First-principles data

Within transition-state theory on optB88-vdW//r2SCAN+rVV10, the reaction MoO2Cl2 → MoO2Cl* + Cl* on 1 ML H(fcc)/Ru(0001) (1.01 nm² cell, gas at 10 Pa) (remark: r2SCAN+rVV10 missed its lab check on sticking probabilities; a lower path may exist; another reaction may be faster) is found to have an Arrhenius parameter Ea for the rate constant from the adsorbed state at 250 °C of 1.06 eV, a log10(k/s⁻¹) from the adsorbed state at 250 °C of 1.9, a base-10 logarithm of the reverse rate coefficient in s⁻¹ at 250 °C of 6.3 and a log10(forward TOF / s⁻¹) at 250 °C, without the back reaction of -6.4.
Within HSE06, an adatom of Ti on free-standing monolayer InSe (remark: such sites, shapes and spins missed their lab check) is found to have a total spin magnetisation (q = +2) of 2 Bohr magnetons, a minimum Ti–Se distance for defect charge +2 of 2.60 Å, a h_Ti above the outer atomic plane (q = +2) of 1.26 Å, a Bader (QTAIM) charge of the Ti atom, q = +2 of 1.36 e, a total spin magnetisation (q = +1) of 1 Bohr magnetons and a minimum Ti–Se distance for defect charge +1 of 2.47 Å.
The reaction O-H* + WF6 → O-WF5* + HF on methylated amorphous SiO2 as a model for SiOCH, with 2.8 Si–CH3 nm⁻² and 1.4 OH nm⁻² (1.45 nm² cell, gas at 10 Pa) was studied in transition-state theory on rev-vdW-DF2//r2SCAN+rVV10 (remark: this method missed its lab check on sticking probabilities; one patch of a glass that a learned potential made; the slab may have a lower form), where its log10 of the net turnover frequency in s⁻¹ at 150 °C, neglecting competing reactions equals -6.9, its log10 of the net turnover frequency in s⁻¹ at 250 °C, neglecting competing reactions equals -5.7, its log10 of the net turnover frequency in s⁻¹ at 350 °C, neglecting competing reactions equals -4.9 and its log10 of the net turnover frequency in s⁻¹ at 450 °C, neglecting competing reactions equals -4.2.
Within r²SCAN, a H–O defect pair (H_i–O_i) in m-ZrO2 (charge -1, C1 symmetry, local vibrational mode: the 2nd highest of 3, a bend or wag of H across its bond to O) is found to have a fractional contribution of the defect's hydrogen atom to the kinetic energy of the mode of 0.94 and a fractional contribution of the defect's oxygen atom to the kinetic energy of the mode of 0.03.
An ordered monolayer of the thiol C11H24S (R-SH → RS* + ½ H2, R = undecyl) on bare Cu(100) (3.94 molecules per nm², 1 per cell) was studied in BEEF-vdW on rev-vdW-DF2 geometries (remark: not checked against measurements), where its work function of the surface without the monolayer equals 4.73 eV.
cubic TiRe [Pm-3m, No. 221] was studied in r²SCAN (remark: not checked against measurements), where its PDOS_Ti-s(EF)/ΣPDOS(EF) equals 9 %, its Ti-p fraction of the projected DOS at the Fermi energy equals 4 %, its PDOS_Ti-d(EF)/ΣPDOS(EF) equals 37 %, its PDOS_Re-s(EF)/ΣPDOS(EF) equals 3 %, its Re-p fraction of the projected DOS at the Fermi energy equals 6 % and its PDOS_Re-d(EF)/ΣPDOS(EF) equals 42 %.
Within r²SCAN, a Zn atom (bonded to 4 O; 2.14 Å from the defect) at an O vacancy (charge +2; the missing O was bonded to 2 Ga and 2 Zn; nearest metals Zn at 2.1 Å, Ga at 2.3 Å, Ga at 2.4 Å, Zn at 2.4 Å and Ga at 2.9 Å) in low-density amorphous structure of InGaZnO4 at 5.53 grams per cubic centimetre (remark: not checked against measurements; a learned potential made the glass; without the cell's charged background, about 0.2 eV higher per unit of positive charge; with the core hole its sign may differ) is found to have a Zn 1s binding energy shift in the initial-state approximation, relative to the Zn mean in the pristine film of 0.91 eV and a Zn 1s binding energy shift in the initial-state approximation, relative to the same atom without the defect of 0.67 eV.
Within HSE06 on r2SCAN+rVV10 geometries, wurtzite AlN alloyed with La at 8.33% of the cation sites ((0001) film at -3% biaxial strain, one quasi-random Al44La4N48 cell) (remark: this method missed its lab check) is found to have a theoretical electronic band gap (counting any defect levels) of 4.30 eV.
Within HSE06-D3//r2SCAN+rVV10, SiMe3(NHSiMe3) adsorbed on Si(111), with one CH3 on each top Si atom (coverage 0.87 per nm², intact) (remark: not checked against measurements) is found to have an Ead (negative values indicate attraction to the surface) of -0.48 eV.
O at the Σ7 (321)[-111] symmetric tilt grain boundary in fcc Rh (one solute atom per 0.81 nm²) was studied in RPBE (remark: only its sign in r2SCAN was checked against measurements), where its Rice-Wang embrittlement energy per solute atom, signed negative for embrittlers and positive for cohesion enhancers, solute not redistributed after cleavage equals -2.32 eV.
one silicon atom on suspended graphene containing a single carbon vacancy (at the transition state for passing through) was studied in r2SCAN+rVV10, where its harmonic wavenumber ν̃ of the highest-frequency guest mode (rigid membrane) equals 810 cm^-1 and its 2nd largest harmonic wavenumber from the guest-only partial Hessian (sheet frozen) equals 809 cm^-1.
Within PBEsol + Boltzmann transport, Pt2CdZn [P4/mmm] (remark: the same calculation in r2SCAN missed its lab check) is found to have an electron-phonon resistivity at 373 K along [100] of 4.71 uOhm cm, a c-axis phonon-limited resistivity at 373 K of 3.23 uOhm cm and an orientationally averaged phonon-limited resistivity at 373 K of 4.09 uOhm cm.